Calculated properties

compound; symmetry; system; theory; remark; result
Co2Ni2InSnSb2; Pmm2, No. 25; -; r2SCAN; -; volume 16.9 Å³ per atom
strontium platinum iodide (Sr2PtI); P21/m, No. 11; -; PBEsol; -; energy of formation -1.16 eV per atom
(11-20)-oriented SrBeSbH surface; P3m1, No. 156; 16.8 Å film; PBEsol; -; ionization potential 4.31 eV
Sc-Pd-Ga compound ScPdGa; P-6m2, No. 187; (11-20) surface plane, 10.9 Å film; r2SCAN; -; density of states within about 0.2 eV of the Fermi level 0.669 states/eV per atom
Pd6AgAl2; Fmmm; -; r2SCAN; -; volume 14.8 Å³ per atom
Hf2TaC2N; P3m1, No. 156; neutral hafnium monovacancy (next to 3 C and 3 N), 54-atom cell, from the pure elements; HSE06; doubtful: it includes the strain energy of another functional's geometry; defect formation energy 4.68 eV
CsRbC2O2; Cmcm; -; r2SCAN; -; volume 20.1 Å³ per atom
Ta-Ti-Nb compound Ta4TiNb4; Fmmm, No. 69; -; r2SCAN; -; volume 17.9 Å³ per atom